crystal, space group, functional, result
orthorhombic mercury cadmium selenide Hg3CdSe4, "Pmn2_1, orthorhombic", r²SCAN+rVV10, elastic constant (C44) 10.7 GPa; elastic constant (C55) 10.6 GPa; elastic constant (C66) 11.0 GPa
monoclinic rubidium cobalt platinum sulfide Rb2CoPt2S4, "C2/m, monoclinic", r²SCAN+rVV10, mean Bader charge (Rb) 0.83 e; mean Bader charge (Co) 0.67 e; mean Bader charge (Pt) 0.10 e; mean Bader charge (S) -0.63 e